Simulation summary

clean ruthenium (0001) surface, reaction Si(nPr)Cl3 → SiC3H7Cl* + Cl* + Cl* (in which further bonds part too; Si(nPr)Cl3 = trichloro(propyl)silane), surface cell area 1.01 nm², p = 10 Pa by transition-state theory on optB88-vdW//r2SCAN+rVV10 (remark: r2SCAN+rVV10 missed its lab check on sticking probabilities; other bonds change too) → decadic logarithm of the reverse reaction rate constant, k in s⁻¹, at 250 °C -16.1
breakup of the free SnCl$_2$(NH$_2$)$_2$⁻ ion into separated SnCl$_2$(NH$_2$) and NH$_2$⁻ fragments by ωB97M-V//ωB97X-D3(BJ) (remark: not checked against measurements) → energy of dissociation at 0 K 3.95 eV
amorphous Si$_{44}$O$_{66}$ (SiOₓ, x = 1.5), reaction Si-O + HF → Si-F + H-O of one molecule with one Si-O bond, for a representative 1.63 Å Si–O bond, attacked Si coordinated by 3 O and 1 Si, leaving O by 2 Si, Si–O–Si angle 146° by transition-state theory on r2SCAN+rVV10 (remark: not checked against measurements; the glass is a bond-switching model; no tunnelling or back reaction) → common logarithm of the preexponential factor A in s⁻¹ (T = 900 °C, zero-point contribution included) 11.6
clean p(2×2)-reconstructed Si(100) surface with asymmetric (buckled) dimers after uptake of 0.8 HF/nm², removal of one surface atom as SiF(g), periodic surface cell, 1.18 nm² in area by rev-vdW-DF2//r2SCAN+rVV10 (remark: not checked against measurements; an upper bound) → E$_{rem}$, lowest value among the sites found, any ligands sourced from the surface 5.61 eV